With LAK on r²SCAN geometries, we obtain for a Ga atom (bonded to 4 O; 2.94 Å from the defect) at interstitial H (charge +1; as a hydroxyl; nearest metals Zn at 2.3 Å, Zn at 2.4 Å, In at 2.6 Å, Zn at 2.7 Å and Ga at 2.9 Å) in reduced-density amorphous InGaZnO₄ (ρ = 4.75 g cm⁻³) (remark: such values missed their lab check; a learned potential made the glass) a quadrupole interaction constant C_Q of the ⁷¹Ga nucleus of -18.4 MHz.